Compound & System & Functional & Remark & Harmonic wavenumber [cm-1] \\
\hline
α-quartz SiO₂(101̄0), vicinal silanol density 7.6 nm⁻² & band of the bend of OH bonded to Si (one mode per cell) at the reacting site before the step O-H* + SiMe3(NMe2) → O-SiMe3* + HNMe2, 1.3 nm² cell & rev-vdW-DF2 & such values missed their lab check in r2SCAN+rVV10 & 987 \\